r²SCAN predicts that Al3BC (space group P3m1) has a K0 of 93 GPa.
r²SCAN gives GaK2Sn4Tl (space group Cc) a K0 of 33 GPa.
r²SCAN gives NiPtPb2 (space group P-3m1) a K0 of 105 GPa.
r²SCAN gives Fe2GaSc (space group I4/mmm) a K0 of 106 GPa.
r²SCAN gives BePdV6 (space group Pm-3) a K0 of 160 GPa.
r²SCAN predicts that Cu3GaIn8Se14 (space group P1) has a K0 of 30 GPa.
r²SCAN predicts that Be2C2V (space group P-3m1) has a K0 of 239 GPa.
r²SCAN gives CHf6Mg2N7 (space group Fm-3m) a K0 of 254 GPa.
r²SCAN gives Cu32GaGe3Li16Si12 (space group Fmmm) a K0 of 113 GPa.
r2SCAN+rVV10 predicts that TlSb2O6 (space group P-31m) has a K0 of 106 GPa.
r²SCAN gives Sc3S4 (space group Pm-3m) a K0 of 97 GPa.
r²SCAN gives S2Sc4Si (space group Cmcm) a K0 of 95 GPa.